Cu4CdZnO8 (F-43m) / r2SCAN (remark: without scattering by spins) / lattice thermal conductivity along a at 300 K by the Boltzmann equation in r2SCAN 11.50 W/(m K) / lattice thermal conductivity along b at 300 K by the Boltzmann equation in r2SCAN 11.50 W/(m K) / lattice thermal conductivity along c at 300 K by the Boltzmann equation in r2SCAN 11.50 W/(m K) / mean lattice thermal conductivity with one isotope of each element at 300 K by the Boltzmann equation in r2SCAN 11.75 W/(m K) / lattice thermal conductivity in its best direction at 300 K by the Boltzmann equation in r2SCAN 11.50 W/(m K)
Br4Ga2Mg2SeTe (R3m) / r2SCAN+rVV10 / shear modulus 14 GPa / Young's modulus 36 GPa
AlCu2LiS4 (I-4), (114) facet / r2SCAN / surface energy 0.46 J/m2
HfOs2Zr (P4/mmm), spin-orbit: if heavy / the Boltzmann equation for a metal (on r2SCAN's electron-phonon coupling, with PBEsol's spin-orbit correction) / phonon-limited resistivity at 300 K in r2SCAN, with any correction for spin-orbit coupling 4.90 μΩ cm / phonon-limited resistivity at 300 K along the best direction in r2SCAN, with any correction for spin-orbit coupling 4.76 μΩ cm / ratio of the highest to the lowest resistivity by direction in r2SCAN, with any correction for spin-orbit coupling 1.04 / mean free path of electrons at 300 K in r2SCAN, with any correction for spin-orbit coupling 61.8 nm / Drude lifetime of the electrons at 300 K 60.3 fs / resistivity at 300 K of a square wire 8 nm wide in r2SCAN, with any correction for spin-orbit coupling 34.4 μΩ cm
Cu2P8S7Y16 (P-3m1) / r2SCAN / density 4.66 g/cm³ / energy above competing phases 15 meV/atom / cohesive energy 5.62 eV/atom / states at Fermi level 0.32 per eV per atom
vanadium(II) oxide (VO) (C2/m) / r2SCAN+DMFT at 600 K with no U on the anions / weight of the conductivity under 0.5 eV by DMFT, as a share of the bands' 55 % / daylight transmittance of a metal's 10 nm film by DMFT 44 % / solar absorptance of a metal's flat surface by DMFT 50 % / absorption coefficient at 633 nm by DMFT 50.4 per μm / reflectance at 633 nm by DMFT 48 % / gap of the paramagnet in DMFT's optics 0.0 eV
CaO4Sn2 (Imma) / HSE06 / calculated band gap 2.23 eV
Al3Cu4Ga6Ni2 (P4/mmm) / r2SCAN / net moment 0.00 μB/atom
CoPZr (Pnma) / PBEsol / shear modulus 128 GPa / Young's modulus 321 GPa
Ba4LuYGa2O10 (P-1), (100) surface / r2SCAN / ionization energy 3.14 eV
Se3SnZn (C2221) / HSE06 / calculated band gap 1.84 eV
O2SnZn (Pbca) / r2SCAN with independent particles and HSE06's gap, at long wavelengths / long-wave birefringence by independent particles 0.034 / long-wave refractive index by independent particles 2.14